Calculated properties

| Crystal | Space group | Functional | Remark | Energy of mixing from Nb2O5 and V2O5 in the C2/m structure [meV/atom] |
|---|---|---|---|---|
| Nb3VO10 | P1 | PBEsol | doubtful: it relaxed to a cell whose proportions differ from the given one's by over 8% | 18.65 |